- bare W(110) surface, C atom (in CO; bonded to O, and to 2 W of the surface) of reacted CoCp(CO)2 (split into C6H5CoO (on W) and CO (on W)), coverage 0.88 per nm²: r2SCAN on r2SCAN+rVV10 geometries (remark: other products may be lower) Bader charge of C (ground state) 0.52 e, Bader charge of C (with the core hole, counting its charge) -0.14 e, adsorbate's gain of Bader electrons with the core hole (which overstates the charge transfer) 1.11
- α-PbO2-type TiO2 with 2 Bi for Ti and 1 O vacancy in 16 formula units, lowest arrangement found, stress-free, space group P1: r2SCAN+rVV10 (remark: not checked against measurements; the α-PbO2-type cell is partly reconstructed; the α-PbO2-type cell's phonons weren't tested) mean bond length of Ti 1.935 Å, effective coordination number of Ti 5.3, mean bond length of Bi 2.213 Å, effective coordination number of Bi 4.8
- the reaction Al(CH2CHCH2)(C2H5)2* → Al(C2H5)2* + CH2CHCH2* on Al/Co-terminated CoAl(110): rev-vdW-DF2 (remark: this method missed its lab check; the saddle has no imaginary mode on a rigid slab) energy of the transition state relative to the gas-phase reactant -2.69 eV
- fluorinated monoclinic ZrO2(-111), with 18.0 F per nm², etch step *ZrF4 + HCl(g) → *ZrF4-Cl + H (on 1 O) (HCl splitting its H-Cl bond), at a site with one Zr that starts bonded to O at 1.97, O at 1.99, O at 2.24, F at 2.02, F at 2.07, F at 2.16 and F at 2.36 Å, 1.33 nm² cell: HSE06-D3(BJ)//r2SCAN+rVV10 (remark: not checked against measurements; a lower path may exist; the saddle may be that of another motion; the surface is metastable, as it has a lower form) activation barrier (from the adsorbed state) 1.49 eV, transition-state energy (relative to the separated reactants) 1.04 eV, overall barrier (largest rise from any state to a later one) 1.50 eV
- Si(100)-(2×1), with one H on each dimer atom, reaction Si-H* + Hf(NMe2)4 → Si-NMe2* + HfH(NMe2)3 (Hf(NMe2)4 = tetrakis(dimethylamido)hafnium) at a full inhibitor layer of butylphosphonic acid (bound by BuPO3H2 + H* → PC4H10O3* + H2; 5.1 per nm²), less one molecule per cell,, 1.18 nm² cell, gas at 10 Pa: transition-state theory on HSE06-D3(BJ)//r2SCAN+rVV10 (remark: not checked against measurements; a structure isn't fully relaxed; a surface atom is drawn up, over an unknown barrier; from a constrained structure, not a true saddle; other bonds change too; with estimated vibrations) log10 of the rate constant of the reaction from the adsorbed state in s⁻¹ (250 °C) -37.2
- organosilicate glass (SiCOH) with one methyl group to each Si (modelled as Si22C22O33H66), reaction Si-CH3 + HCl → Si-Cl + CH4 of one molecule with one Si-CH3 bond, at one 1.84 Å bond picked as typical, with the attacked Si bonded to 3 O and 1 C, and the leaving C to 3 H and 1 Si at angles of 110°, 111° and 112° to the bond, in the product: r2SCAN+rVV10 (remark: the glass is a bond-switching model) Bader charge of the attacked Si 3.21 e, Bader charge of the molecule's Cl -0.77 e
- Pt(MeCp)Me3 adsorbed on bare Ru(0001), coverage 0.99 per nm², reacted: split into PtC2H6 (on Ru), C6H7 (on Ru) and CH3 (on Ru), 6 Pt-C bonds opened: vdW-DF2 (remark: the same calculation in r2SCAN+rVV10 missed its lab check; other products may be lower) reactive adsorption energy from the gas (negative if exothermic) -2.92 eV
- Ga-doped wurtzite Al0.75Sc0.25N with Ga on 8.33% of cation sites, (0001) film at -2% biaxial strain, one quasi-random Al32Sc12Ga4N48 cell: HSE06 on r2SCAN+rVV10 geometries (remark: this method missed its lab check) calculated band gap (counting any defect levels) 4.97 eV
- tetragonal rutile tin dioxide, Cl_i center, in the lowest form on its migration path: HSE06 (remark: a rival form or path lies close; not checked against measurements) lowest principal value of the elastic dipole (positive if it expands the crystal) (charge +1, Fermi level at the valence band top) 10.8 eV, middle principal value of the elastic dipole (positive if it expands the crystal) (charge +1, Fermi level at the valence band top) 25.4 eV, highest principal value of the elastic dipole (positive if it expands the crystal) (charge +1, Fermi level at the valence band top) 33.6 eV
- an interstitial H2 molecule in amorphous In-Zn oxide (In:Zn = 1:5): HISS (remark: a learned potential made the glass; not checked against measurements) standard deviation over sites beside voids of the lowest single-hop barrier (charge 0, from H2 to one H on metal and a hydroxyl) 0.35 eV, standard deviation over sites beside voids of the lowest single-hop barrier (charge 0, H2 moves to another place) 0.15 eV
- Si-centred dangling bond with O₂Si back-bonds near the interface of SiO2 on Si(001), model #2, 0.9 Å into the amorphous SiO2 from interface 1, total charge 0, reaction: Si• + HCl → Si-Cl + H: r2SCAN (remark: one path at one site in one model; a route with other bond changes is lower; not checked against measurements) forward barrier 0.63 eV, reverse barrier 0.40 eV
- [Fe(C6H5O7)(OH)(H2O)2]⁻ in aqueous solution, octahedral, sextet, ligand bound by 1 alcohol O and 2 carboxyl O, protonated at carboxyl O; ligand, in any protonation state: citrate: B3LYP-D4/C-PCM with no outer waters O-H bond length of the most positive H 0.971 Å, zero-point energy 468.4 kJ/mol, coordination number of Fe 6
- Cu incorporated at one Si lattice site in the surface plane of CoSi(100) with mixed Co–Si termination: r2SCAN+rVV10 on rescaled rev-vdW-DF2 geometries (remark: the same calculation in rev-vdW-DF2 missed its lab check on pure metals; the slab may have a lower magnetic state; the clean slab may be magnetic) substitution energy (Cu taken from solid Cu, Si returned to solid Si) 1.87 eV
- F-doped amorphous Ga-Zn-O (one F_O, Ga:Zn = 5:1), at an O site originally bonded to Ga at 1.85 Å, Ga at 1.85 Å, Ga at 1.89 Å: HISS (remark: a learned potential made the glass; not checked against measurements; one site in one model; the ion has left its site, so it's more like an interstitial near a neutral vacancy; a lower form of another sort isn't counted) transition level below conduction band (+1/-1) 0.58 eV
- β-phase Si3N4 (0001) surface functionalized with OH at 6.0 groups/nm² and NH at 6.0 groups/nm², etch step (*N)2(*NH)SiF + HF(g) + HF(g) → (*N)(*NH)SiF2 + *NH + HF(g) (HF breaking the Si-N back bond (to *N), with a second HF as the proton's relay), 1.50 nm² cell: r2SCAN+rVV10 (remark: not checked against measurements; the surface is metastable, as it has a lower form) co-adsorption energy of both molecules before reaction (negative if bound) -1.05 eV, reaction energy (from the separated reactants to the separated products) -0.13 eV, reaction energy (from the separated reactants to the separated products, at the best site found) -0.28 eV, reaction energy (from the separated reactants to the adsorbed products, before desorption) -0.43 eV
- an isolated pair of neutral Ti and Cu atoms, lowest electronic state found, relative to the separate atoms: scalar-relativistic LDA (remark: not checked against measurements) interaction energy (1.8 Å apart) -1.114 eV, interaction energy (2 Å apart) -2.294 eV